Computed values

compound; symmetry; theory; elastic tensor component C44 [GPa]; highest Gamma-point phonon wavenumber of the calculated cell [cm⁻¹]; max. atomic spin moment ms [Bohr magnetons]; νH; vL (polycrystal) [km s⁻¹]; shear sound speed (polycrystalline) [km s⁻¹]
FeZn₃Te₄; P-42m, tetragonal; r2SCAN; 30.74; 210.3; 3.435; 0.306; 3.758; 1.986